DFT results

Task: estimate the Boltzmann equation in r2SCAN result for SiS2 (space group Pna21) (temperature: 300).
Answer: mean lattice thermal conductivity in r2SCAN at 300 K 7.1 W/(m K), lattice thermal conductivity in its worst direction at 300 K by the Boltzmann equation in r2SCAN 5.83 W/(m K), ratio of the best direction's lattice thermal conductivity to the worst's at 300 K by the Boltzmann equation in r2SCAN 1.43, mean width of the phonons, as a share of their frequency, at 300 K by the Boltzmann equation in r2SCAN 0.87 % and share of the lattice thermal conductivity that is tunnelling between modes at 300 K by the Boltzmann equation in r2SCAN 1.81 %

Task: estimate the r2SCAN+rVV10 result for CdSnI6 (space group R3).
Answer: volume 38.7 Å³/atom

Task: estimate the r2SCAN with the coupling to phonons result for AlBaGe3 (space group I4mm) (spin-orbit: if heavy).
Answer: Sommerfeld coefficient γ in r2SCAN, with any correction for spin-orbit coupling 5.63 mJ/(mol K²)

Q: What does r2SCAN+U give for the (001) surface of Sr4Mn3O10 (space group Cmce)?
A: The surface energy is 1.00 J/m2.

Task: estimate the hybrid DFT (HSE06) result for ordered Sr2AlTa0.25Nb0.75O6 (space group Pm-3m).
Answer: density 5.84 g/cm³ and energy above competing phases 0 meV/atom

Q: What does DFT (r2SCAN) give for ordered Ta0.5Nb0.5MnCo2 (space group P4/mmm)?
A: The volume is 13.2 Å³/atom.

Q: What does hybrid DFT (HSE06) give for NaNbSe2 (space group P6_3/mmc)?
A: The calculated least direct gap is 1.57 eV.

Task: estimate the DFT (r2SCAN) result for AlCu3S4 (space group I-42m).
Answer: least plasma energy over polarisations 3.21 eV, ratio of the second-greatest to the greatest of the three principal plasma energies 1, share of sunlight that a flat surface absorbs 53 %, transmittance of daylight through a film 10 nm thick 89 %, plasmonic quality −ε1/ε2 at 633 nm 0.00 and reflectance at 633 nm 12 %